* Al5P2As3 (space group I-4m2), -1% uniaxial strain along [100]: DFT (LDA) computed minimum direct band gap 1.428 eV
* WTe2, ultrathin sheet: DFT-r2SCAN vacuum work function 4.59 eV